Computed values

Crystal; Symmetry; Method; Remark; Aggregate shear-wave velocity VS [km/s]; Elastic-constant Debye temperature TD [K]
HfTa2Rh3Zn6; Cmm2; PET-MAD-S 1.6 (machine-learned potential); -; 2.148; 290.1
orthorhombic Ta4NbGe; No. 38; PET-OMat-S (machine-learned potential); -; 1.928; 248.0
Zr3PdHg4; I4/mmm; DFT (PBEsol); -; 1.623; 200.9
monoclinic CsKLi2TiSe4; No. 3; MACE-MPA-0 (machine-learned potential); -; 1.547; 163.6
monoclinic Cd3AlGa2Bi3Te3; No. 8; SevenNet-l3i5 (machine-learned potential); -; 1.386; 141.9
monoclinic Co4P4Te3Se; No. 7; DFT (r2SCAN); -; 3.787; 489.0
Hf2VTa6C6; Immm; PET-OMat-S (machine-learned potential); -; 2.958; 414.2
orthorhombic Mn2Fe4CoNiPd4; No. 25; PET-OMat-S (machine-learned potential); -; 2.356; 330.3
tetragonal Cs4K4Te3Se; No. 107; PET-OMat-S (machine-learned potential); -; 1.170; 108.1
monoclinic Cs6GaBAs4; No. 5; PET-OMat-S (machine-learned potential); doubtful: it relaxed to a cell whose proportions differ from the given one's by over 8%; 1.077; 101.4
triclinic Mg4ZrTiO8; No. 2; rigid-ion Morse (force field); -; 3.512; 507.3
orthorhombic CsKMg2SbAs; No. 44; DFT (r2SCAN); -; 1.865; 192.7
monoclinic Ge4C; No. 12; DFT (PBEsol); -; 3.418; 429.9
triclinic LiAg3Cd2Ge2Se6Te2; No. 1; PET-OMat-S (machine-learned potential); -; 1.630; 178.9
Ag3AlGa2S6; P31m; DFT (PBEsol); -; 2.428; 308.1
monoclinic CdHgZn2Se4; No. 6; Stillinger-Weber (force field); -; 2.061; 234.0
triclinic W2Mo8AlNi; No. 2; DFT (r2SCAN); -; 3.053; 410.4
cubic Ba3RaF8; No. 221; PET-MAD-S 1.6 (machine-learned potential); -; 2.228; 271.7
tetragonal Zr4Cu4Si3GeAs4; No. 121; PET-OMat-S (machine-learned potential); -; 3.223; 419.7
monoclinic RbMn4CrS8; No. 8; SevenNet-l3i5 (machine-learned potential); -; 2.221; 265.7
monoclinic Mg6Te5Se; No. 12; HSE12; -; 2.719; 306.3
BaAgHgGa3; P63/mmc; DFT (PBEsol); -; 1.806; 214.6
orthorhombic Sn2GeN4; No. 74; DFT (r2SCAN); -; 4.026; 579.5
monoclinic CaBiSbO4; No. 8; DFT (PBEsol); -; 2.070; 269.6
orthorhombic TiW5PtAl; No. 25; DFT (PBEsol); -; 2.650; 355.2
tetragonal Fe5Co2Rh; No. 139; DFT (PBEsol); -; 3.384; 496.5
rhombohedral WSe3O12; No. 148; SevenNet-l3i5 (machine-learned potential); -; 4.210; 624.7
monoclinic Mg3HgO2S2; No. 5; DFT (r2SCAN); -; 2.415; 311.6
tetragonal Cs2IrCl4Br2; No. 139; DFT (PBEsol); -; 1.133; 120.8
rhombohedral Ta5W3; No. 155; PET-MAD-S 1.6 (machine-learned potential); -; 2.227; 285.4
tetragonal Co6LiZnGa4; No. 139; DFT (r2SCAN); -; 3.378; 498.0
rhombohedral Ba3Ca3As4P2; No. 155; DFT (r2SCAN); -; 2.557; 269.8